platinum boride (Pt2B) in P63/mmc, #194, Pd_{Pt} center, 1-in-16 replacement by vdW-DF-cx => DOS near E_F (about ±0.4 eV) 0.500 states/eV per atom